First-principles data

| Compound | Space group | System | expt. | Theory | Remark | CBM depth below vacuum [eV] |
|---|---|---|---|---|---|---|
| GaAs | - | (110)-cut slab, ca. 10 Å thick | - | HSE06@PBE | - | 3.9 |
| ordered Si0.5Sn0.5(001) surface | Pmma | 18.3-Å-thick slab passivated with hydrogen | - | r2SCAN meta-GGA | - | 4.1 |
| ordered PbSe0.5Te0.5(110) surface | Pmc21 | 9.5 Å thick layer | - | DFT (PBEsol) | - | 4.1 |
| w-InN(11-20) surface | - | 3.5 Å thick layer | InN (P63mc): electron affinity = 5.8 eV (approximate) | DFT (PBE) | - | 4.5 |
| GaIn5Se6 | Cm | 2D sheet, 1 monolayer | - | HSE06@PBE | doubtful | 4.0 |
| Sb2Te2Se | - | 2D sheet | - | HSE06@PBE | - | 3.9 |
| SnSrS3(010) surface | Pnma | 5.8 Å thick layer | - | DFT (PBE) | - | 4.5 |
| AlIn2Cu3O6(100) surface | C2/m | 21.1 Å thick layer | - | PBE+U+D3(BJ) | - | 5.6 |